Task: estimate the r²SCAN result for tetragonal FLa$_{2}$NTe (I$\bar{4}$m2) (at 300 K).
Answer: frequency below which heat is carried in 100 nm grains (50%) 67 cm-1 and frequency below which heat is carried in 100 nm grains (90%) 323 cm-1

Task: estimate the r²SCAN result for BaAsF5 (P-1) (at 300 K).
Answer: frequency below which heat is carried in 100 nm grains (50%) 46 cm-1 and frequency below which heat is carried in 100 nm grains (90%) 260 cm-1

Task: estimate the r²SCAN+rVV10 result for SrCaSeS (R3m) (at 600 K).
Answer: frequency below which heat is carried in 100 nm grains (50%) 76 cm-1 and frequency below which heat is carried in 100 nm grains (90%) 144 cm-1

Q: What does r²SCAN give for Ba6Mg11F34 (P-1) (at 600 K)?
A: The frequency below which heat is carried in 100 nm grains (50%) is 42 cm-1 and the frequency below which heat is carried in 100 nm grains (90%) is 275 cm-1.

Task: estimate the r²SCAN+rVV10 result for trigonal ordered W$_{0.5}$Mo$_{0.5}$SeS (P3m1) (at 300 K).
Answer: frequency below which heat is carried in 100 nm grains (50%) 103 cm-1 and frequency below which heat is carried in 100 nm grains (90%) 158 cm-1

Task: estimate the r²SCAN+U result for tetragonal InMgMnO$_{4}$ (P4$_{1}$22) (at 600 K).
Answer: frequency below which heat is carried in 100 nm grains (50%) 70 cm-1 and frequency below which heat is carried in 100 nm grains (90%) 190 cm-1

Q: What does r²SCAN give for Sc2VO4(AsO4) (I-4m2) (at 300 K)?
A: The frequency below which heat is carried in 100 nm grains (50%) is 123 cm-1 and the frequency below which heat is carried in 100 nm grains (90%) is 297 cm-1.

Q: What does r²SCAN give for orthorhombic Sc$_{2}$Se$_{3}$ (scandium(III) selenide) (Immm) (at 300 K)?
A: The frequency below which heat is carried in 100 nm grains (50%) is 86 cm-1 and the frequency below which heat is carried in 100 nm grains (90%) is 176 cm-1.

Task: estimate the r²SCAN result for Lu6UO12 (R-3) (at 600 K).
Answer: frequency below which heat is carried in 100 nm grains (50%) 54 cm-1 and frequency below which heat is carried in 100 nm grains (90%) 258 cm-1

Task: estimate the r²SCAN+U result for CuCoAlO4 (P4122) (at 300 K).
Answer: frequency below which heat is carried in 100 nm grains (50%) 108 cm-1 and frequency below which heat is carried in 100 nm grains (90%) 232 cm-1

Q: What does r²SCAN give for trigonal O$_{6}$RhRuSr (P312) (at 600 K)?
A: The frequency below which heat is carried in 100 nm grains (50%) is 75 cm-1 and the frequency below which heat is carried in 100 nm grains (90%) is 280 cm-1.

Task: estimate the r²SCAN+U result for Co2B2O5 (P-1) (at 600 K).
Answer: frequency below which heat is carried in 100 nm grains (50%) 80 cm-1 and frequency below which heat is carried in 100 nm grains (90%) 264 cm-1

Task: estimate the r²SCAN result for La2WO6 (P212121) (at 600 K).
Answer: frequency below which heat is carried in 100 nm grains (50%) 45 cm-1 and frequency below which heat is carried in 100 nm grains (90%) 162 cm-1

Q: What does r²SCAN give for orthorhombic N$_{3}$WY (Cmcm) (at 600 K)?
A: The frequency below which heat is carried in 100 nm grains (50%) is 96 cm-1 and the frequency below which heat is carried in 100 nm grains (90%) is 390 cm-1.

Q: What does r²SCAN+U give for triclinic FeO$_{6}$Sc$_{2}$Sn (P1) (at 600 K)?
A: The frequency below which heat is carried in 100 nm grains (50%) is 86 cm-1 and the frequency below which heat is carried in 100 nm grains (90%) is 230 cm-1.

Q: What does r²SCAN+rVV10 give for monoclinic Sb$_{2}$S$_{3}$ (antimony trisulfide) (C2/m) (at 300 K)?
A: The frequency below which heat is carried in 100 nm grains (50%) is 45 cm-1 and the frequency below which heat is carried in 100 nm grains (90%) is 114 cm-1.

Task: estimate the r²SCAN result for LaTaO4 (C2/c) (at 600 K).
Answer: frequency below which heat is carried in 100 nm grains (50%) 83 cm-1 and frequency below which heat is carried in 100 nm grains (90%) 442 cm-1

Task: estimate the r²SCAN result for rhombohedral Al$_{2}$BaO$_{7}$Sb$_{2}$ (R32) (at 600 K).
Answer: frequency below which heat is carried in 100 nm grains (50%) 49 cm-1 and frequency below which heat is carried in 100 nm grains (90%) 229 cm-1

Q: What does r²SCAN give for monoclinic Pt$_{3}$Si (C2/m) (at 600 K)?
A: The frequency below which heat is carried in 100 nm grains (50%) is 55 cm-1 and the frequency below which heat is carried in 100 nm grains (90%) is 131 cm-1.

Q: What does r²SCAN+rVV10 give for monoclinic InS$_{3}$Sc (P2$_{1}$/m) (at 300 K)?
A: The frequency below which heat is carried in 100 nm grains (50%) is 59 cm-1 and the frequency below which heat is carried in 100 nm grains (90%) is 227 cm-1.

Task: estimate the r²SCAN+rVV10 result for tetragonal Ba$_{4}$P$_{2}$Pd (I$\bar{4}$2d) (at 600 K).
Answer: frequency below which heat is carried in 100 nm grains (50%) 33 cm-1 and frequency below which heat is carried in 100 nm grains (90%) 89 cm-1

Q: What does r²SCAN give for orthorhombic CsF$_{5}$Pd$_{2}$ (Imma) (at 300 K)?
A: The frequency below which heat is carried in 100 nm grains (50%) is 52 cm-1 and the frequency below which heat is carried in 100 nm grains (90%) is 273 cm-1.

Q: What does r²SCAN+rVV10 give for BaGe2As2 (P42mc) (at 300 K)?
A: The frequency below which heat is carried in 100 nm grains (50%) is 39 cm-1 and the frequency below which heat is carried in 100 nm grains (90%) is 100 cm-1.

Task: estimate the r²SCAN result for tetragonal Al$_{2}$CO (aluminum monoxycarbide) (I$\bar{4}$2d) (at 300 K).
Answer: frequency below which heat is carried in 100 nm grains (50%) 208 cm-1 and frequency below which heat is carried in 100 nm grains (90%) 357 cm-1